At the r²SCAN, of the electrons alone, at long wavelengths level, monoclinic TlNbO2F2 (Pc) shows an optical index n of 2.042 and a n_max − n_min of 0.254.
According to HSE06, cubic Th3Sb4 (I-43d) has a ΔH_f of -1.14 eV per atom.
According to r2SCAN, cubic Pd2ZrIn (Fm-3m) has an atomic volume of 17.8 Å3/atom.
According to r²SCAN+rVV10, orthorhombic YGaH2 (100) (Cmcm) has an E_vac − E_F of 3.35 eV.
At the HSE06 level, hexagonal TlAu3Ga2O6 (P63/mcm) shows a calculated band gap of 0.33 eV.
According to r2SCAN, rhombohedral Ta2Zn3Al14Ge (R-3m) has a ratio of the two largest principal plasma energies (smaller/larger) of 1, a solar absorptance of a flat surface of 16 %, a visible light transmission (VLT) at 10 nm film thickness of 11 %, a −ε_1/ε_2 at 633 nm of 1.34, a R at 633 nm of 84 % and a polarised reflectance contrast ΔR at 633 nm of 4 points.
According to r2SCAN, CaYTe2 (P4/mmm) has a polarised reflectance contrast ΔR at 633 nm of 2 points, a ⟨ε_2^inter⟩ (λ = 800–2500 nm) of 1.0, a spectrally averaged (700–1350 nm) volume-normalised absorption of a small nanosphere in water of 28.9 μm² per μm³ and a spectrally averaged (400–700 nm) volume-normalised absorption of a small nanosphere in water of 4.6 μm² per μm³.
At the r2SCAN level, monoclinic SrPbO2 (P21/m) shows a high-frequency dielectric constant ε_∞ (r2SCAN) of 4.56.
According to r2SCAN, NaLiBrCl (R3m) has a bulk modulus K of 27 GPa.
At the HSE06 level, trigonal CaTm12H4O11F12 (P3m1) (remark: 4f levels left out) shows a calculated band gap of 2.40 eV.
According to r²SCAN+D4, trigonal Hg7Ge5F18 (11-21) (P321) has a surface energy per unit area of 0.17 J m⁻².
According to r2SCAN, BaSiBr (I-4) has a modulus of rigidity of 6 GPa and a tensile modulus of 14 GPa.
According to r²SCAN+DMFT at 600 K with a fixed double counting, tetragonal CoZn (P4/mmm) (double counting: fixed, bands: r2scan, kelvin: 600) has a relative resistivity variation (assumed scattering rate 1/τ → 0.1/τ) of 40 % and an electronic thermal conductivity κ_e in the paramagnetic state at 600 K from DMFT of 31.2 W m-1 K-1.
According to r2SCAN, tetragonal ZnAl2SnP4 (I-42m) has an atomic volume of 21.5 Å3/atom.
At the r2SCAN level, tetragonal Li2LaAlSe4 (I-42m) shows a net magnetization of 0.00 μB/atom.
At the HSE06+D3 level, monoclinic HfTi3O8 (Cm) shows a ΔH_f of -3.28 eV per atom.